Computed values

Compound  Space group  Method  Remark  Result
ZrRh2Cu  P4/mmm  r²SCAN+rVV10  -  average formation energy E_f for a vacancy set 2.20 eV
La2FeGaO6(11-3) surface  P2_1/c, #14  r²SCAN+U  perhaps lowered by a distortion  surface energy 1.2 J/m2
CaNi3AgB(0001) surface  P6/mmm, #191  the study of adsorption in the RPA (on RPBE's orbitals and structures)  -  RPA energy of atop CO relative to its most stable non-atop site -0.10 eV
Sc2InSn3  I4_1/amd, #141  r²SCAN  -  shear modulus of elasticity 42 GPa; Young's modulus of elasticity 105 GPa